Mn3CoNi4 (Cmmm) (biaxially strained by -1.6% in the (001) plane) was studied in PBE (remark: doubtful), where its density of states N(E) averaged over approximately EF ± 0.2 eV equals 0.891 states/eV per atom, its spin polarization around the Fermi energy equals -32.62 % and its E(ε) − E(0) equals 5.882 meV per atom.

Nb6PtPd (P4/mmm) (biaxially strained by +1% in the (110) plane) was studied in r2SCAN+rVV10, where its density of states N(E) averaged over approximately EF ± 0.2 eV equals 0.974 states/eV per atom.

Zr3MoN4 (P-6m2) was studied in PBEsol, where its density of states N(E) averaged over approximately EF ± 0.2 eV equals 0.582 states/eV per atom.

CsCl-type BeNi was studied in PBE, where its density of states N(E) averaged over approximately EF ± 0.2 eV equals 0.494 states/eV per atom and its mean magnitude of the group velocity on the Fermi surface equals 4.460 10⁵ m/s.

Ni2Cu3 (C2/m) was studied in PBEsol (remark: doubtful: the average over energy may be far from the value at the Fermi level itself, and can even change the other way), where its density of states N(E) averaged over approximately EF ± 0.2 eV equals 0.820 states/eV per atom.

Within vdW-DF-cx, PtNiSi2 (Pmc2_1) (ε = +3.6% along [010], all other strain components zero) is found to have a density of states N(E) averaged over approximately EF ± 0.2 eV of 0.298 states/eV per atom.

HfZr (P-6m2) was studied in r2SCAN+SOC, where its density of states N(E) averaged over approximately EF ± 0.2 eV equals 0.754 states/eV per atom and its mean magnitude of the group velocity on the Fermi surface equals 3.586 10⁵ m/s.

Fe2Pt3Ni3 (P-4m2) was studied in r²SCAN, where its density of states N(E) averaged over approximately EF ± 0.2 eV equals 0.570 states/eV per atom, its spin polarization around the Fermi energy equals -53.07 % and its largest atomic spin magnetic moment equals 3.356 μ_B.

Within PBE, WCo3 (Pm-3m) is found to have a density of states N(E) averaged over approximately EF ± 0.2 eV of 0.702 states/eV per atom, a mean magnitude of the group velocity on the Fermi surface of 2.323 10⁵ m/s, a spin polarization around the Fermi energy of -12.92 % and a largest atomic spin magnetic moment of 0.290 μ_B.

Within PBEsol, PtPbSeTe (P4/mmm) is found to have a density of states N(E) averaged over approximately EF ± 0.2 eV of 0.413 states/eV per atom and a mean magnitude of the group velocity on the Fermi surface of 9.635 10⁵ m/s.

BaCuRuAs2 (I-4m2) was studied in r²SCAN, where its density of states N(E) averaged over approximately EF ± 0.2 eV equals 0.664 states/eV per atom.

La3Ni2B2N3 (I4/mmm) (+2.4% (001) biaxial strain, out-of-plane dimension fixed) was studied in r²SCAN, where its density of states N(E) averaged over approximately EF ± 0.2 eV equals 0.341 states/eV per atom, its E(ε) − E(0) equals 15.24 meV per atom and its ⟨σ∥⟩ (tension positive) equals 6.987 GPa.

RuZrN2 (P-6m2) was studied in PBEsol, where its density of states N(E) averaged over approximately EF ± 0.2 eV equals 0.683 states/eV per atom and its mean magnitude of the group velocity on the Fermi surface equals 2.779 10⁵ m/s.

Within r²SCAN, Fe2Ni (I4/mmm) is found to have a density of states N(E) averaged over approximately EF ± 0.2 eV of 0.639 states/eV per atom, a mean magnitude of the group velocity on the Fermi surface of 4.522 10⁵ m/s, a spin polarization around the Fermi energy of -59.56 % and a largest atomic spin magnetic moment of 2.773 μ_B.

moncheite (PtTe2) was studied in PBE+D3(BJ), where its density of states N(E) averaged over approximately EF ± 0.2 eV equals 0.436 states/eV per atom.

Within PBE, PdAu (R-3m) (biaxially strained by +1% in the (0001) plane) (remark: doubtful) is found to have a density of states N(E) averaged over approximately EF ± 0.2 eV of 0.648 states/eV per atom.